First-principles data

| formula | symmetry | case | functional | remark | CBM effective mass [m_0] |
|---|---|---|---|---|---|
| ScGe2SbS5 | P3m1 | - | rev-vdW-DF2 | doubtful | 0.78 |
| KRbInAgCl6 | F-43m | - | DFT-r2SCAN | - | 0.30 |
| elemental selenium | P3_121 | (0001)-plane biaxial strain: +3% | PBEsol+D3(BJ) | - | 0.08 |
| SnZnCdGeO6 | R3 | +3.6% [0001]/[1-100] shear strain | DFT-PBEsol | - | 0.19 |
| rubidium hexafluorostannate(IV) | P-3 | +1.8% [0001]/[1-100] shear strain | DFT (LDA) | - | 0.61 |
| sodium copper oxide NaCu7O4 | C2/m | +1.5% [010]/[001] shear strain | DFT-PBE | - | 1.43 |
| copper indium aluminum oxide Cu3In2AlO6 | C2/m | - | DFT-PBE | - | 0.52 |
| TlGeI3 | R3m | +1.6% uniaxial strain along [0001], other dimensions held | DFT-r2SCAN | - | 0.35 |